{"compound": "reaction Rh(CH2CHCHCH2)(Cp)* + O* → Rh(cyclo[CCHCHCHCH])(CH2CHCHCH2)* + OH* on Rh(211)", "method": "harmonic transition-state theory on rev-vdW-DF2", "remark": "this method missed its lab check on barriers; DFT didn't follow the whole path", "log10 of the forward rate constant in s⁻¹ (200 °C, per site at unit coverages)": -3.4, "log10 of the forward rate constant in s⁻¹ (300 °C, per site at unit coverages)": -0.5, "log10 of the forward rate constant in s⁻¹ (400 °C, per site at unit coverages)": 1.5, "log10 of the backward rate constant in s⁻¹ (300 °C, per site at unit coverages)": -9.8}
{"compound": "SiCl3* → SiCl2* + Cl* on Mo(111)", "method": "harmonic transition-state theory on rev-vdW-DF2", "remark": "this method missed its lab check on barriers; further bonds break past the saddle", "log10 of the forward rate constant in s⁻¹ (200 °C)": 10.6, "log10 of the forward rate constant in s⁻¹ (300 °C)": 11.0, "log10 of the forward rate constant in s⁻¹ (400 °C)": 11.3, "log10 of the backward rate constant in s⁻¹ (300 °C, per site at unit coverages)": 4.0}
{"compound": "surface reaction Ru(C2H5)(CO)_ads → Ru(CO)_ads + C2H5_ads over Ru(10-11)", "method": "harmonic transition-state theory on rev-vdW-DF2", "remark": "this method missed its lab check on barriers", "log10 of the forward rate constant in s⁻¹ (200 °C)": 10.6, "log10 of the forward rate constant in s⁻¹ (300 °C)": 10.9, "log10 of the forward rate constant in s⁻¹ (400 °C)": 11.2, "log10 of the backward rate constant in s⁻¹ (300 °C, per site at unit coverages)": 9.4}